- V₄AlMo₃ (space group Fmmm): HSE06 formation energy -0.15 eV/atom
- Y₂CN₂O₂ (space group P6₃/mmc): SevenNet-l3i5 (machine-learned potential) formation energy -2.20 eV/atom
- Y₃PSe₂ (space group P3̄m1): PBEsol formation energy -1.86 eV/atom
- CaP₂O₆ (space group C2/m): r2SCAN formation energy -2.50 eV/atom [expt.: CaP2O6 (amorphous): formation enthalpy = -587 kcal/mol, or -2.828 eV/atom (298 K, glassy)]